Computed values

Formula & Case & Theory & Remark & Result \\
\hline
TiCl4 adsorbed on bare monoclinic HfO2(001) & coverage 0.95 per nm², intact & r2SCAN+rVV10 & the surface is metastable, as it has a lower form; at best metastable, as a reacted form is lower in r2SCAN+rVV10 & deformation energy of the surface 1.88 eV; distortion energy of the adsorbate, E$_{dist}$,ads 2.17 eV; interaction energy between the deformed adsorbate and the deformed surface -7.06 eV; nonlocal correlation contribution to the adsorption energy (dispersion) -0.64 eV; adsorption-induced change in zero-point energy 0.04 eV; highest harmonic vibrational frequency of the adsorbate 793 cm-1 \\
butanal adsorbed on amorphous Al2O3 with 7.2 OH per nm² & molecular adsorbate, areal density 0.90 nm⁻² & r2SCAN+rVV10 & one small patch, and a learned potential made the glass; the surface is metastable, as it has a lower form & deformation energy of the surface 0.41 eV; distortion energy of the adsorbate, E$_{dist}$,ads 0.06 eV; interaction energy between the deformed adsorbate and the deformed surface -1.68 eV; nonlocal correlation contribution to the adsorption energy (dispersion) -0.30 eV \\
AlMe2Cl adsorbed on α-quartz SiO2(0001) with 9.7 geminal silanols per nm² & molecular adsorbate, areal density 0.70 nm⁻² & r2SCAN+rVV10 & - & deformation energy of the surface 0.47 eV; distortion energy of the adsorbate, E$_{dist}$,ads 0.34 eV; interaction energy between the deformed adsorbate and the deformed surface -2.15 eV; nonlocal correlation contribution to the adsorption energy (dispersion) -0.31 eV \\
InMe3 adsorbed on hydroxylated anatase TiO2(001), with 4.7 terminal OH per nm² & molecular adsorbate, areal density 0.78 nm⁻² & r2SCAN+rVV10 & the real surface's reconstruction is left out & deformation energy of the surface 0.17 eV; distortion energy of the adsorbate, E$_{dist}$,ads 0.09 eV; interaction energy between the deformed adsorbate and the deformed surface -1.24 eV; nonlocal correlation contribution to the adsorption energy (dispersion) -0.30 eV \\
TiBr$_4$ on mono-H-terminated Si(100)-(2×1), both dimer atoms carrying one H each & molecular adsorbate, areal density 0.85 nm⁻² & r2SCAN+rVV10 & - & deformation energy of the surface 0.01 eV; distortion energy of the adsorbate, E$_{dist}$,ads 0.01 eV; interaction energy between the deformed adsorbate and the deformed surface -0.41 eV; nonlocal correlation contribution to the adsorption energy (dispersion) -0.32 eV; adsorption-induced change in zero-point energy 0.01 eV; highest harmonic vibrational frequency of the adsorbate 392 cm-1 \\
Hf(OiPr)4 adsorbed on TiN(111), with a full layer of O in the places of the next N, and H on one O in three & molecular adsorbate, areal density 0.62 nm⁻² & r2SCAN+rVV10 & an idealized termination & deformation energy of the surface 0.91 eV; distortion energy of the adsorbate, E$_{dist}$,ads 1.12 eV; interaction energy between the deformed adsorbate and the deformed surface -4.78 eV; nonlocal correlation contribution to the adsorption energy (dispersion) -1.11 eV \\